Calculated properties

r²SCAN+rVV10 gives the (110) surface of KSbS2 (space group C2/c) (ending in K over S) a mean in-plane tensile surface stress of 0.2 N/m.

r2SCAN predicts that the (103) surface of ScZr2Ru3 (space group P4/mmm) (ending in ScZr2Ru3 over ScZr2Ru3) has a mean in-plane tensile surface stress of 2.2 N/m.

r2SCAN gives the (010) surface of La4As2O3S6 (space group Iba2) (ending in half a plane of O over LaS) a mean in-plane tensile surface stress of 0.3 N/m.

r2SCAN gives the (001) surface of orthorhombic Ga4Zn4Y3 (space group Immm, #71) (Ga termination above 2 Zn) a mean in-plane tensile surface stress of 1.2 N/m.

r²SCAN+rVV10 predicts that the (041) surface of orthorhombic zirconium pentatelluride (space group Cmcm, #63) (Te (out of 3 Te) termination above Te, Zr, Te, 3 Te, 2 Te (out of 3 Te) and Te) has a mean in-plane tensile surface stress of 0.4 N/m.

r2SCAN gives the (110) surface of L12 AuCu3 (space group Pm-3m, #221) (a half layer of Cu termination above CuAu) a mean in-plane tensile surface stress of 1.8 N/m.

r²SCAN+rVV10 predicts that the (0001) surface of hexagonal AgBaP (space group P63/mmc, #194) (a half layer of Ba termination above AgP) (remark: The ionisation energy lies outside the usual range, so it may be wrong) has a mean in-plane tensile surface stress of 0.5 N/m.

r2SCAN predicts that the (100) surface of orthorhombic tungsten diphosphide (space group Cmc21, #36) (WP2 termination above WP2) has a mean in-plane tensile surface stress of 1.6 N/m.